With PET-OMat-S (machine-learned potential), we obtain for NaAg2Cl3 (space group I4/mmm) a bulk modulus of 35 GPa. Calculations on ordered Cs1.5Rb0.5CuAs (space group Pm, monoclinic) with GGA-PBEsol yield a bulk modulus of 19 GPa. With GGA-PBEsol, we obtain for Cu2GaBSe4 (space group I-4) a bulk modulus of 83 GPa. With GFN1-xTB (tight binding), we obtain for SnSi5 (space group Cmc21) a bulk modulus of 72 GPa. With GGA-PBEsol, we obtain for LiBaBi (space group P63/mmc) a bulk modulus of 30 GPa. With HISS, we obtain for Na2Ga2OSe3 (space group C2, monoclinic) a bulk modulus of 39 GPa. With SevenNet-0+D3(BJ) (machine-learned potential), we obtain for Ca2AlTaO6 (space group Fm-3m, cubic) a bulk modulus of 184 GPa. With HSE, we obtain for HfPdGa2 (space group P4/mmm, tetragonal) a bulk modulus of 132 GPa. Calculations on ordered Sr0.75Ba0.25S (space group Pm-3m, cubic) with SevenNet-l3i5+D3(BJ) (machine-learned potential) yield a bulk modulus of 48 GPa. Calculations on YZrZn6 (space group P-6m2, hexagonal) with MACE-MPA-0 (machine-learned potential) yield a bulk modulus of 75 GPa. With GGA-PBEsol, we obtain for Ca3MgAg5La3 (space group Imm2, orthorhombic) a bulk modulus of 49 GPa. Calculations on ordered Ba0.5Sr0.5F2 (space group P4/mmm, tetragonal) with GGA-PBEsol yield a bulk modulus of 67 GPa. Calculations on YNi3Zn2 (space group Cmmm, orthorhombic) with PET-OMat-S (machine-learned potential) yield a bulk modulus of 122 GPa. With GGA-PBEsol, we obtain for PbCd3Se2Te2 (space group Amm2, orthorhombic) a bulk modulus of 39 GPa. With GGA-PBEsol, we obtain for GePb4C4Sn (space group I-4) a bulk modulus of 84 GPa. With PET-OMat-S (machine-learned potential), we obtain for ordered VNi2Al0.5Ga2.5 (space group I4/mmm, tetragonal) a bulk modulus of 148 GPa. Calculations on SnCSi (space group P-3m1) with GGA-PBEsol yield a bulk modulus of 106 GPa. With GGA-PBEsol, we obtain for HfAuZn4 (space group P6/mmm) a bulk modulus of 125 GPa. With SevenNet-l3i5 (machine-learned potential), we obtain for CaLaNi (space group Cmcm) a bulk modulus of 35 GPa. Calculations on MoMn2Si (space group Fm-3m, cubic) with DFT-LDA yield a bulk modulus of 301 GPa. With MACE-MPA-0 (machine-learned potential), we obtain for NiPtAl2 (space group I-4m2, tetragonal) a bulk modulus of 178 GPa. Calculations on Gd3RbNa2S6 (space group C2/m) with SevenNet-l3i5 (machine-learned potential) yield a bulk modulus of 42 GPa. With CHGNet 0.3.0 (machine-learned potential), we obtain for Sc2HfNbO (space group P4/mmm, tetragonal) a bulk modulus of 103 GPa. With GGA-PBEsol, we obtain for MgSnSiO5 (space group Cc, monoclinic) a bulk modulus of 119 GPa. Calculations on In2Ga2AlP5 (space group I-4m2) with PET-OMat-S (machine-learned potential) yield a bulk modulus of 69 GPa. With PET-OMAD-S (machine-learned potential), we obtain for Mg2TiGeO6 (space group R3, rhombohedral) a bulk modulus of 171 GPa. Calculations on CaCuZnAl (space group R3m) with GGA-PBEsol yield a bulk modulus of 57 GPa. Calculations on Y3S2 (space group R-3m, rhombohedral) with GGA-PBEsol yield a bulk modulus of 77 GPa. With r²SCAN, we obtain for CdSiAs2 (space group P-4m2, tetragonal) a bulk modulus of 67 GPa. Calculations on ordered Sr0.5Ca0.5YAu2Zn2 (space group C2/m, monoclinic) with GGA-PBEsol yield a bulk modulus of 67 GPa. Calculations on Ga2B6N5P3 (space group P3m1, trigonal) with PET-OMat-S (machine-learned potential) yield a bulk modulus of 194 GPa. With GGA-PBEsol, we obtain for RhAuCuZn (space group Pmmm) a bulk modulus of 184 GPa.